DFT results

| Crystal | Symmetry | System | Functional | Remark | Result |
|---|---|---|---|---|---|
| In2 S4 Se1 | C2/m | - | r²SCAN+D4 | doubtful: it includes the strain energy of another functional's geometry | ΔE_f -0.5 eV/atom |
| In1 La1 O1 Y2 | P4/mmm | neutral B_i center, 30-atom cell, from the pure elements | r²SCAN+D3(BJ)-ATM | - | defect formation enthalpy ΔH_f 0.4 eV |
| Ge4 Ir1 Pt3 Sr2 | P-4m2 | neutral Sr_i center, 30-atom cell | HSE06 | - | density of states within about 0.4 eV of the Fermi energy 0.288 states/eV per atom |
| SrSbAsO6 | P312 | neutral H interstitial, 27-atom cell | HSE06 | - | maximum host-atom displacement Δr_max 0.680 Å |
| In4NP2As | Pmm2 | neutral In vacancy (next to 2 As and 2 P), 32-atom cell, from the pure elements | LDA | doubtful: it includes the strain energy of another functional's geometry | defect formation enthalpy ΔH_f 3.6 eV |
| (010) Ca1 In2 Ni2 surface | C2/m | 8.0 Å film | PBEsol | - | density of states within about 0.2 eV of the Fermi energy 0.692 states/eV per atom |
| blue gold (AuIn2) | - | vanadium incorporated on the Au sublattice, 1 in 8 | PBEsol | - | density of states within about 0.4 eV of the Fermi energy 0.434 states/eV per atom; spin polarization ratio near the Fermi energy 3.18 %; total magnetization of the cell 2.292 Bohr magnetons; maximum site-projected spin moment 1.993 Bohr magnetons |
| In3 Mg2 S8 V1 | R-3m | neutral vanadium self-interstitial, 28-atom cell | WC | - | density of states within about 0.4 eV of the Fermi energy 0.279 states/eV per atom; spin polarization ratio near the Fermi energy 67.58 %; total magnetization of the cell 7.002 Bohr magnetons; maximum site-projected spin moment 2.243 Bohr magnetons |
| Bi1 O3 Sc1 | R-3 | neutral Bi_Sc center, 30-atom cell | DD-RSH-CAM | - | theoretical largest gap near E_F 4.135 eV; theoretical HOMO-LUMO energy gap ΔE_HL 4.135 eV |
| Hf1 Mo3 Nb2 | P4/mmm | Zr_Nb center, 1 in 8 | r2SCAN | - | density of states within about 0.4 eV of the Fermi energy 1.073 states/eV per atom |
| Mg3Y3Zn2Al | - | (10-10) film, about 13 Å thick (on the ordered crystal's own axes) | PBEsol | - | lattice constant a 4.061 Å; b lattice parameter 7.579 Å; mean nearest-neighbour distance 2.867 Å; distance between the outermost atomic planes 11.67 Å |
| (100) Ir2 Mo1 surface | Pnma | 4.8 Å film | r2SCAN | - | density of states within about 0.2 eV of the Fermi energy 1.011 states/eV per atom |
| ordered HgGeP1.5As0.5 | C2 | Si_P center (site 2 of 2), 1 in 12 | HSE06 | doubtful: it includes the strain energy of another functional's geometry | ΔE_sub 1.2 eV |
| TaNbW2 | P4/mmm | (110) surface, 4.5 Å film | HSE06 | doubtful: it includes the strain energy of another functional's geometry | E_surf 3.2 J/m2 |
| (110) Ag5 Bi1 Mg4 surface | P4/mmm | 4.8 Å film | r2SCAN | - | E_surf 0.7 J/m2 |
| F5 K1 Zr1 | Immm | - | r²SCAN+D3(BJ)+SOC | doubtful | effective mass of electrons 2.85 m0 |